formula & space group & system & method & remark & result \\
\hline
gaseous Si(NCO)4 & - & name: tetrakis(isocyanato)silane & ωB97M-V//ωB97X-D3(BJ) & - & energy of the relaxed cation relative to the cation at the neutral geometry -0.43 eV \\
the gas-phase dissociative electron attachment e⁻ + AsH2(OtBu) → AsH(OtBu)⁻ + H & - & - & ωB97M-V//ωB97X-D3(BJ) & not checked against measurements & thermodynamic threshold (T = 0 K) 1.86 eV \\
In-on-Al substitutional defect near the amorphous Al$_{2}$O$_{3}$/amorphous InGaZnO$_{4}$ heterointerface & - & 5-coordinated site (all O) in amorphous InGaZnO$_{4}$, 0.2 Å away from interface 1 & TASK & one site in one model; shallow levels aren't counted & q(E$_{F}$ = E$_{VBM}$), a-InGaZnO$_{4}$ 2 e; equilibrium defect charge in the n-type limit, E$_{F}$ = E$_{C}$ of amorphous InGaZnO$_{4}$ 0.00 e \\
low-density amorphous InGaZnO$_{4}$ (4.75 g/cm³) & - & O atom (of a hydroxyl; neighbours In at 2.08 Å (which has 4 O), In at 2.18 Å (6 O); H at 0.977 Å; 0.98 Å from the defect) at interstitial H (charge -1; as a hydroxyl; nearest metals In at 2.6 Å, Zn at 2.7 Å, In at 2.7 Å, Ga at 3.0 Å and Ga at 3.1 Å) & LAK on r2SCAN geometries & such values missed their lab check; a learned potential made the glass; metals trap two of the electrons, and in HSE06 such forms are almost never as stable as charge +1; the sign means little, as η is near 1 & C_Q (e²qQ/h) of ¹⁷O -6.13 MHz; asymmetry parameter of the nuclear quadrupole interaction 0.85 \\
polar orthorhombic (Pca21) Hf0.5Zr0.5O2 with Y on 6.25% of the cation sites and compensating vacancies on 1.56% of the O sites & - & (111) film at -1% biaxial strain, one quasi-random Hf15Zr15Y2O63 cell, uniform polarization reversal through the tetragonal structure & LDA & the same calculation in r2SCAN+rVV10 missed its lab check; probably an upper bound; real films switch at far lower fields & intrinsic coercive field from the maximum slope of the switching path, forward 8.5 MV/cm; backward intrinsic coercive field (maximum-slope estimate from the switching path) 8.3 MV/cm \\
polar o-phase (Pca21) ZrO$_{2}$ (010) film with 6 layers of metal ions and vacuum on both sides & - & polar c axis, -3% in-plane biaxial strain, unpassivated & r2SCAN+rVV10 & not checked against measurements & mean QTAIM charge of the cations in cation plane 1 from the surface with the higher vacuum level 2.60 e; mean QTAIM charge of the cations in cation plane 2 from the surface with the higher vacuum level 2.66 e; mean QTAIM charge of the cations in cation plane 3 from the surface with the higher vacuum level 2.66 e; mean QTAIM charge of the cations in cation plane 4 from the surface with the higher vacuum level 2.67 e; mean QTAIM charge of the cations in cation plane 5 from the surface with the higher vacuum level 2.66 e; mean QTAIM charge of the cations in cation plane 6 from the surface with the higher vacuum level 2.60 e \\
a-GaZnO (Ga:Zn = 1:2) & - & O vacancy holding one H (charge 0; as H on metal; the missing O was bonded to 2 Ga and 1 Zn; nearest metals Zn at 1.9 Å, Ga at 2.0 Å, Ga at 2.0 Å, Zn at 2.5 Å and Ga at 3.3 Å) & HSE06 on r2SCAN geometries & not checked against measurements; a learned potential made the glass; it may ionize in a larger cell; this form is never the stable one in HSE06 & rms EPR linewidth ΔB$_{rms}$ (whole pattern, In, Ga and H hyperfine structure) 98.8 mT; standard deviation σ of the entire In, Ga and H hyperfine pattern in ESR after removing the nucleus with the largest contribution 16.8 mT; spin participation ratio (as a fraction of a cell of about 160 atoms) 0.035 \\
gas-phase dissociative ionization e⁻ + AlMe(OtBu) → AlMe⁺ + OtBu + 2 e⁻ & - & - & ωB97M-V//ωB97X-D3(BJ) & not checked against measurements & thermodynamic threshold (T = 0 K) 11.02 eV \\
bare W(110) & - & C atom (bonded to 3 H and C, and to W of the surface; one of 2 alike) of intact adsorbed acetylacetone (enol), coverage 0.88 per nm² & r2SCAN+rVV10 & - & shortest C–H bond length 1.09 angstrom; max. C-H bond distance 1.14 angstrom; internuclear distance of the carbon-carbon bond 1.50 angstrom; d(C–W_surf) 2.71 angstrom; height relative to the topmost heavy atom of the surface before adsorption 2.7 angstrom \\
Cu & Fm-3m & Si-Cl pair (Si on Cu's site and Cl on Cu's site), 108-site supercell, 3.09 Å apart, on lattice sites 2.53 Å apart, sharing no host neighbours & RPBE on rescaled r2SCAN geometries & the same calculation in r2SCAN missed its lab check on indium's pairs in Cu and Ag & E$_{b}$ (positive if bound) -0.031 eV \\
AlCl3 adsorbed on bare Ir(111) & - & coverage 0.98 per nm², intact & vdW-DF2 & the same calculation in r2SCAN+rVV10 missed its lab check; counts from the monomer, though the vapour can be largely dimers & adsorption energy E$_{ads}$ (negative = exothermic) -1.20 eV \\
β-N$_{4}$Si$_{3}$ & - & interstitial Mg (Mg$_{i}$) diffusion, path: the lowest for long-range travel along one line, charge +2 & HSE06 & not checked against measurements & migration energy 0.10 eV; volume of migration, defined as +∂E$_{m}$/∂p 0.1 Å3; biaxial strain sensitivity of the activation energy for migration, (001) plane, tension positive -12 meV/%; slope of the hopping barrier versus tensile strain for uniaxial loading along [100] -3 meV/% \\
adsorbed Al(CH$_{3}$)$_{3}$ on the Al-terminated (100) surface of RuAl at a preadsorbed Al coverage of 14.9 atoms nm⁻² & - & periodic surface cell of 1.07 square nanometres & optB88-vdW//rev-vdW-DF2 & the same calculation in rev-vdW-DF2 missed its lab check on clean surfaces; an adsorbed state may be short-lived; the layer is metastable & E$_{ads}$ (negative if bound) -0.65 eV \\
(001) face of bare monoclinic HfO$_{2}$ & - & ordered monolayer of the carboxylic acid C13H26O2 (R-COOH → RCOO* + H*, R = dodecyl, H* on a surface anion) & r2SCAN+rVV10 on rev-vdW-DF2 geometries & this kind of calculation missed its lab check; at one density or more, includes a rearrangement of the surface & packing density with the lower energy per molecule (2.53 vs. 3.79) 2.53 molecules/nm² \\
Si & - & substitutional Re atom, charge 0, spin 1/2, about D2d symmetry, nucleus: Si with 3 Si at 2.36 to 2.37 Å and 1 Re at 2.37 Å, 2.37 Å from the atom with the most spin, mean of 4 alike & PBEsol on HSE06 geometries & another electronic state than HSE06's; not a gapped ground state in this method; the isotropic part lacks core polarization & isotropic hyperfine constant a(²⁹Si) 0.33 MHz; silicon-29 dipolar hyperfine coupling constant (A∥ − A$_{iso}$)/2 0.15 MHz \\
rubidium–platinum neutral-atom pair in isolation & - & lowest-energy electronic solution found, vs. two non-interacting atoms & scalar-relativistic Hartree-Fock & not checked against measurements & pair interaction energy at an interatomic distance of 0.8 Å 630.9 eV; pair interaction energy at an interatomic distance of 0.9 Å 386.9 eV; pair interaction energy at an interatomic distance of 1 Å 239.5 eV \\
scandium-doped HfO$_{2}$ in the polar Pca2_1 phase, Sc on 12.5% of cation sites with compensating V_O on 3.12% of O sites & - & fully relaxed, one Hf$_{28}$Sc$_{4}$O$_{62}$ SQS, uniform switching through the tetragonal P4_2/nmc structure & r2SCAN+rVV10 & not checked against measurements & transition-state energy for polarization switching, relative to the initial polar state 58.2 meV per formula unit; E$_{reversed}$ − E$_{initial}$ (dopants fixed in place) 23.6 meV per formula unit; P$_{s}$ = ΔP/2 along the c axis 43.2 μC cm⁻² \\
electron-induced dipolar dissociation of gaseous GaFCl$_{2}$ into Cl⁻ and GaFCl⁺ & - & - & PBE0-D3(BJ)//ωB97X-D3(BJ) & not checked against measurements & thermodynamic threshold (T = 0 K) 9.21 eV \\
zinc oxide ZnO & #186 & WZ, (0001)[2-1-10] shear loading, other σ$_{ij}$ = 0 & r²SCAN & - & shortest Zn–O bond length at peak stress among bonds present in the unstrained crystal 1.96 angstrom; maximum Zn–O bond length at peak stress (bonds as defined in the unstrained crystal) 2.00 angstrom \\
Au adatom on a free-standing 1T-PtSe$_{2}$ monolayer containing a single top-layer Se vacancy & - & - & r2SCAN+rVV10 & not checked against measurements; from below, a trap on the path costs more to leave & penetration barrier from above, relative to the landing site 2.57 eV; through-layer migration barrier for an atom landing on the lower face, relative to its landing site 0.52 eV \\
adsorbate-free Ru(0001) & - & band of the symmetric Si-C stretch of CH3 bonded to Ru and Si (mixed with the skeletal bend at Ru bonded to C, 9 Ru and Si; one mode per cell) at the reacting site before the step Cl* + SiMe3* → SiMe3Cl (earlier: SiMe3Cl dissociates at its bond to Cl), slab model with a cell area of 1.0 nm² & r2SCAN+rVV10 & such values missed their lab check in r2SCAN+rVV10 & harmonic vibrational frequency 577 cm⁻¹; harmonic frequency of the deuterated isotopologue (D replacing H) 539 cm⁻¹ \\
amorphous silicon oxycarbide with 9% C and no H (modelled as Si42C10O64) & - & reaction Si-O + HCl → Si-Cl + H-O of one molecule with one Si-O bond, at one 1.7 Å bond picked for a low transition state, with the attacked Si bonded to 3 O and 1 C, and the leaving O to 2 Si at an angle of 125° to the bond & r2SCAN on r2SCAN+rVV10 geometries & the same calculation in r2SCAN+rVV10 missed its lab check on reaction energies; the glass is a bond-switching model & energy change on reaction, starting from the free gas and the gas-free glass (negative when favoured) -0.73 eV \\
gas-phase dissociative ionization e⁻ + SiH2(OMe2) → SiH2⁺ + Me2O + 2 e⁻ & - & - & r2SCAN-D4//ωB97X-D3(BJ) & not checked against measurements & thermodynamic threshold (T = 0 K) 9.78 eV \\
hydrogen-terminated 4H-SiC (000-1) with bilayer-height steps & - & reaction SiCl2(g) + H* → SiHCl2* (insertion in a surface bond) at a surface Si atom at a step's edge, 2.62 nm² simulation cell & transition-state theory on r2SCAN+rVV10 & not checked against measurements & common logarithm of the barrier-crossing frequency per free site, in s⁻¹, from the gas at 1 Torr and 1100 °C 0.8; common logarithm of the barrier-crossing frequency per free site, in s⁻¹, from the gas at 1 Torr and 1350 °C 1.1; common logarithm of the barrier-crossing frequency per free site, in s⁻¹, from the gas at 1 Torr and 1600 °C 1.2; log10[k(1100 °C)/s⁻¹], starting from the adsorbed state 9.0; log10[k(1350 °C)/s⁻¹], starting from the adsorbed state 9.5; log10[k(1600 °C)/s⁻¹], starting from the adsorbed state 9.9 \\